DFT results

compound  space group  method  absorption of a small sphere in water (400 to 700 nm) [μm²/μm³]  absorption of a small sphere in water (700 to 1350 nm) [μm²/μm³]
tetragonal Y<sub>5</sub>Mg<sub>4</sub>Zn  P4/mmm  DFT (r2SCAN)  20  6.6
orthorhombic Y<sub>2</sub>RuB<sub>6</sub>  Pbam  DFT (r2SCAN)  11  2.8
monoclinic Ca<sub>2</sub>Pd<sub>2</sub>Al<sub>3</sub>  C2/m  DFT (r2SCAN)  26  6.3
hexagonal Hf<sub>6</sub>AuSb<sub>2</sub>  P-62m  DFT (r2SCAN)  15  4.3
W6MoCr  Cmmm  DFT (r2SCAN)  10  4.4
tetragonal Zr<sub>3</sub>Co<sub>2</sub>Rh  P4/mmm  DFT (r2SCAN)  13  7.0
BaBi  C2/m  r²SCAN+rVV10  10  3.2
Ca2Mg3Pt2  C2/m  DFT (r2SCAN)  33  4.6
tetragonal Dy<sub>5</sub>Au<sub>2</sub>Sb  I4/mcm  DFT (r2SCAN)  24  6.2
orthorhombic Y<sub>3</sub>Sc<sub>4</sub>Rh<sub>4</sub>  Immm  DFT (r2SCAN)  15  5.8
tetragonal SrIrCuGe<sub>2</sub>  I-4m2  DFT (r2SCAN)  21  8.8
tetragonal CaZr<sub>2</sub>Ir<sub>2</sub>  I4/mmm  DFT (r2SCAN)  15  7.6
cubic LiEu<sub>4</sub>B<sub>3</sub>N<sub>6</sub>  Im-3m  DFT (r2SCAN)  9.2  11
hexagonal CaAu<sub>3</sub>  P6<sub>3</sub>/mmc  DFT (r2SCAN)  32  3.2
tetragonal HfTiRh<sub>4</sub>Zn<sub>2</sub>  P4/mmm  DFT (r2SCAN)  12  4.5
DyPd2Ga  Pnma, No. 62  DFT (r2SCAN)  18  5.6